Computed values

subsurface interstitial N under the Si-terminated MnP-type RhSi(011) surface, axes b < a < c, 1.3 N atoms/nm², most stable site up to 2.15 Å deep; RPBE on rescaled rev-vdW-DF2 geometries (remark: the same calculation in rev-vdW-DF2 missed its lab check on pure metals); energy change on absorbing one nitrogen atom from NH3 gas, leaving 3/2 H2 in the gas phase (negative if energy is released): 3.00 eV; energy relative to adsorbed N: 1.14 eV
C at a subsurface interstitial site of the Al/Sc-terminated Al3Sc(111) surface, most stable subsurface site at depths of 2.15 to 4.3 Å, 1.1 C per nm²; BEEF-vdW on rescaled rev-vdW-DF2 geometries (remark: the same calculation in rev-vdW-DF2 missed its lab check on pure metals; run without spin, though it may be magnetic); absorption energy (C referenced to gas-phase CH4 − 2 H2, negative = exothermic): 1.88 eV; energy relative to adsorbed C: -0.07 eV
oxygen interstitial in the subsurface region of Nb(110), 1.6 O atoms/nm², lowest-energy site within 2.15 Å below the surface; rev-vdW-DF2 (remark: this method missed its lab check on pure metals); E_abs (O reference: H2O(g) − H2(g), exothermic if < 0): -1.10 eV; energy relative to adsorbed O: 1.39 eV
atomic nitrogen incorporated interstitially just below the Al-terminated (001) facet of θ-CuAl2, most stable subsurface site at depths of 2.15 to 5 Å, 1.4 N per nm²; BEEF-vdW on rescaled rev-vdW-DF2 geometries (remark: the same calculation in rev-vdW-DF2 missed its lab check on pure metals); energy change on absorbing one nitrogen atom from NH3 gas, leaving 3/2 H2 in the gas phase (negative if energy is released): 0.00 eV; energy relative to adsorbed N: 0.50 eV
hydrogen interstitial in the subsurface region of Rh(111), most stable subsurface site at depths of 2.15 to 4.3 Å, 1.8 H per nm²; RPBE on rescaled rev-vdW-DF2 geometries (remark: the same calculation in rev-vdW-DF2 missed its lab check on pure metals); energy change per hydrogen atom absorbed from H2 gas (negative if energy is released): 0.42 eV; energy relative to adsorbed H: 0.80 eV
carbon interstitial in the subsurface region of Ta(110), most stable subsurface site at depths of 2.15 to 4.3 Å, 1.6 C per nm²; BEEF-vdW on rescaled rev-vdW-DF2 geometries (remark: the same calculation in rev-vdW-DF2 missed its lab check on pure metals); absorption energy (C referenced to gas-phase CH4 − 2 H2, negative = exothermic): 0.18 eV; energy relative to adsorbed C: 0.06 eV
interstitial fluorine just below the silicon-terminated (112) surface of tetragonal MoSi2, most stable subsurface site at depths of 2.15 to 4.3 Å, 1.2 F per nm²; RPBE on rescaled rev-vdW-DF2 geometries (remark: the same calculation in rev-vdW-DF2 missed its lab check on pure metals); ΔE_abs = E(host + F) + ½ E(H2, gas) − E(host) − E(HF, gas): 4.76 eV; energy relative to adsorbed F: 6.34 eV
subsurface hydrogen occupying an interstitial position in Si-terminated CoSi2(111), most stable subsurface site at depths of 2.58 to 5.16 Å, 2.0 H per nm²; r2SCAN+rVV10 on rescaled rev-vdW-DF2 geometries (remark: the same calculation in rev-vdW-DF2 missed its lab check on pure metals; the thin clean slab is slightly more stable with its upper planes slid); energy change per hydrogen atom absorbed from H2 gas (negative if energy is released): 0.87 eV; energy relative to adsorbed H: 1.40 eV
subsurface interstitial Cl under the Ru(0001) surface, 1.7 Cl atoms/nm², most stable site 2.15 to 4.3 Å deep; RPBE on rescaled rev-vdW-DF2 geometries (remark: the same calculation in rev-vdW-DF2 missed its lab check on pure metals; metastable, as a structure with a displaced host atom lies over 1 eV lower); ΔE_abs = E(host + Cl) + ½ E(H2, gas) − E(host) − E(HCl, gas): 7.69 eV; energy relative to adsorbed Cl: 8.84 eV
subsurface fluorine occupying an interstitial position in Si-terminated Mo3Si(110), most stable subsurface site at depths of 2.15 to 4.3 Å, 1.5 F per nm²; RPBE on rescaled rev-vdW-DF2 geometries (remark: the same calculation in rev-vdW-DF2 missed its lab check on pure metals); ΔE_abs = E(host + F) + ½ E(H2, gas) − E(host) − E(HF, gas): 4.64 eV; energy relative to adsorbed F: 5.61 eV
subsurface carbon occupying an interstitial position in Al-terminated RuAl(100), 1.4 C atoms/nm², lowest-energy site within 2.15 Å below the surface; BEEF-vdW on rescaled rev-vdW-DF2 geometries (remark: the same calculation in rev-vdW-DF2 missed its lab check on pure metals); absorption energy (C referenced to gas-phase CH4 − 2 H2, negative = exothermic): 3.21 eV; energy relative to adsorbed C: 0.71 eV
H at a subsurface interstitial site of the Al/Ir-terminated IrAl(110) surface, most stable subsurface site at depths of 2.15 to 4.3 Å, 2.0 H per nm²; RPBE on rescaled rev-vdW-DF2 geometries (remark: the same calculation in rev-vdW-DF2 missed its lab check on pure metals); energy change per hydrogen atom absorbed from H2 gas (negative if energy is released): 1.36 eV; energy relative to adsorbed H: 1.86 eV
subsurface interstitial O under the Al-terminated Al3Ti(110) surface, 1.4 O atoms/nm², most stable site 2.15 to 5 Å deep; RPBE on rescaled rev-vdW-DF2 geometries (remark: the same calculation in rev-vdW-DF2 missed its lab check on pure metals); E_abs (O reference: H2O(g) − H2(g), exothermic if < 0): 0.24 eV; energy relative to adsorbed O: 1.78 eV
sulfur interstitial in the subsurface region of Al(111), most stable subsurface site at depths of 2.15 to 4.3 Å, 2.0 S per nm²; BEEF-vdW on rescaled rev-vdW-DF2 geometries (remark: the same calculation in rev-vdW-DF2 missed its lab check on pure metals; a host atom moved far off its site); E_abs (S reference: H2S(g) − H2(g), exothermic if < 0): 1.56 eV; energy relative to adsorbed S: 3.33 eV
silicon interstitial in the subsurface region of Ir(111), most stable subsurface site at depths of 2.15 to 4.3 Å, 1.7 Si per nm²; r2SCAN+rVV10 on rescaled rev-vdW-DF2 geometries (remark: the same calculation in rev-vdW-DF2 missed its lab check on pure metals; metastable, as a structure with a displaced host atom lies over 1 eV lower); absorption energy (Si taken from solid Si, negative if exothermic): 3.44 eV; energy relative to adsorbed Si: 4.85 eV
fluorine interstitial in the subsurface region of W(110), most stable subsurface site at depths of 2.15 to 4.3 Å, 1.8 F per nm²; r2SCAN+rVV10 on rescaled rev-vdW-DF2 geometries (remark: the same calculation in rev-vdW-DF2 missed its lab check on pure metals); ΔE_abs = E(host + F) + ½ E(H2, gas) − E(host) − E(HF, gas): 5.31 eV; energy relative to adsorbed F: 6.61 eV
boron interstitial in the subsurface region of Pt(111), most stable subsurface site at depths of 2.15 to 4.3 Å, 2.1 B per nm²; BEEF-vdW on rescaled rev-vdW-DF2 geometries (remark: the same calculation in rev-vdW-DF2 missed its lab check on pure metals); energy change on absorbing one boron atom from BH3 gas, leaving 3/2 H2 in the gas phase (negative if energy is released): -1.42 eV; energy relative to adsorbed B: -0.06 eV
H at a subsurface interstitial site of the Al/Rh-terminated RhAl(110) surface, 1.3 H atoms/nm², lowest-energy site within 2.15 Å below the surface; BEEF-vdW on rescaled rev-vdW-DF2 geometries (remark: the same calculation in rev-vdW-DF2 missed its lab check on pure metals); energy change per hydrogen atom absorbed from H2 gas (negative if energy is released): 0.95 eV; energy relative to adsorbed H: 1.20 eV
carbon interstitial in the subsurface region of Mo(110), 1.8 C atoms/nm², lowest-energy site within 2.15 Å below the surface; rev-vdW-DF2 (remark: this method missed its lab check on pure metals); absorption energy (C referenced to gas-phase CH4 − 2 H2, negative = exothermic): 1.67 eV; energy relative to adsorbed C: 0.60 eV
carbon interstitial in the subsurface region of Pd(111), 1.7 C atoms/nm², lowest-energy site within 2.15 Å below the surface; rev-vdW-DF2 (remark: this method missed its lab check on pure metals); absorption energy (C referenced to gas-phase CH4 − 2 H2, negative = exothermic): 1.18 eV; energy relative to adsorbed C: -0.67 eV
subsurface hydrogen occupying an interstitial position in Si-terminated IrSi(011), axes b < a < c, 1.3 H atoms/nm², most stable site 2.15 to 4.3 Å deep; rev-vdW-DF2 (remark: this method missed its lab check on pure metals); energy change per hydrogen atom absorbed from H2 gas (negative if energy is released): 0.60 eV; energy relative to adsorbed H: 1.03 eV
Cl at a subsurface interstitial site of Si-terminated C54-TiSi2(111), axes a < b < c, 1.5 Cl atoms/nm², most stable site 2.15 to 4.3 Å deep; r2SCAN+rVV10 on rescaled rev-vdW-DF2 geometries (remark: the same calculation in rev-vdW-DF2 missed its lab check on pure metals; the clean surface is partly reconstructed; metastable, as a structure with a displaced host atom lies over 1 eV lower); ΔE_abs = E(host + Cl) + ½ E(H2, gas) − E(host) − E(HCl, gas): 4.18 eV; energy relative to adsorbed Cl: 5.18 eV
subsurface carbon occupying an interstitial position in Si-terminated PtSi(011), axes b < a < c, 1.3 C atoms/nm², most stable site up to 2.37 Å deep; BEEF-vdW on rescaled rev-vdW-DF2 geometries (remark: the same calculation in rev-vdW-DF2 missed its lab check on pure metals; a host atom moved far off its site); absorption energy (C referenced to gas-phase CH4 − 2 H2, negative = exothermic): 4.10 eV; energy relative to adsorbed C: 0.74 eV
B at a subsurface interstitial site of the Ni/Si-terminated NiSi(111) surface, axes b < a < c, 1.3 B atoms/nm², most stable site up to 2.15 Å deep; RPBE on rescaled rev-vdW-DF2 geometries (remark: the same calculation in rev-vdW-DF2 missed its lab check on pure metals); energy change on absorbing one boron atom from BH3 gas, leaving 3/2 H2 in the gas phase (negative if energy is released): 0.06 eV; energy relative to adsorbed B: 0.86 eV